{"formula": "Th2ZrO6", "sg": "P-3m1", "xc": "HSE", "calculated smallest direct gap [eV]": 5.604}
{"formula": "C₆H₈N₈O₈", "sg": "C2/m", "xc": "DD-PBE0", "calculated smallest direct gap [eV]": 3.058}